First-principles data

When a sheet of MnFeTe2 (-1% uniaxial strain in its plane, at right angles to a shortest lattice vector) is calculated with PBE, the WF is 4.33 eV.
We ran PBEsol on an atomically thin sheet of LuNbSe6 (remark: doubtful) and found that its WF is 5.48 eV.
When an atomically thin sheet of HfSe4Ti is calculated with revPBE, the WF is 5.27 eV.
We ran PBEsol on an atomically thin sheet of carbon (biaxial in-plane strain ε = -1%) and found that its WF is 4.22 eV.
We ran PBEsol on an atomically thin sheet of S3SeSnTa (biaxial in-plane strain ε = -1%) and found that its WF is 5.32 eV.
We ran PBE on a sheet of Hf2TaSe6 and found that its WF is 4.91 eV.
We ran LDA on an atomically thin sheet of NbSSe and found that its WF is 5.91 eV.
When an atomically thin sheet of NbS4W (biaxial in-plane strain ε = +1%) is calculated with PBEsol, the WF is 5.95 eV.
When a sheet of TiSn2S3Se3 (-1% uniaxial strain along a shortest lattice vector) is calculated with WC (remark: doubtful), the WF is 5.89 eV.
We ran LDA on a sheet of HfSnSe4 (+2% uniaxial strain along a shortest lattice vector, other dimensions held) and found that its WF is 6.26 eV.
We ran HSE06 on a sheet of SnSTe (remark: doubtful: this k-mesh is coarse for a metal) and found that its WF is 5.70 eV.
We ran PBE on an atomically thin sheet of SbTe4V (-1.5% in-plane uniaxial strain perpendicular to the shortest lattice vector) and found that its WF is 5.01 eV.